DFT results

Within rev-vdW-DF2, Ge<sub>4</sub>AsTe<sub>4</sub> (Cm, #8) is found to have an E<sub>f</sub> of -0.1 eV/atom.
Within r²SCAN, potassium lanthanum aluminum silicide (KLaAl<sub>4</sub>Si<sub>4</sub>) (P-3m1, #164) is found to have an E<sub>f</sub> of -0.3 eV/atom.
Within r²SCAN, CoGa intermetallic (R-3, #148) is found to have an E<sub>f</sub> of -0.2 eV/atom. In the lab, CoGa (B2, Pm-3m) shows a formation enthalpy of -71 kJ/mol.
Within HSE06, CaAs2O6 (P-31m) is found to have an E<sub>f</sub> of -1.8 eV/atom.